DFT results

- PdY2Zn3 [Pmm2, #25]: r²SCAN elastic constant (C11) 88.2 GPa, elastic constant (C12) 53.2 GPa, elastic constant (C13) 61.9 GPa, elastic constant (C22) 145 GPa, elastic constant (C23) 70.8 GPa, elastic constant (C33) 144 GPa
- FeO13Pb4Sb3 [R3m, #160]: r²SCAN+U mean Bader charge (Pb) 1.39 e, mean Bader charge (Fe) 1.99 e, mean Bader charge (Sb) 3.09 e, mean Bader charge (O) -1.29 e